We ran PET-OMAD-S+D3(BJ) (machine-learned potential) on Al2GaInN4 (space group P-42m, #111) and found that its minimum optical phonon frequency ω_min at the Γ point (imaginary modes negative) is 140.1 cm^-1.

When Co6WTa (space group P-6m2, #187) is calculated with PET-OMat-S (machine-learned potential), the minimum optical phonon frequency ω_min at the Γ point (imaginary modes negative) is 98.86 cm^-1.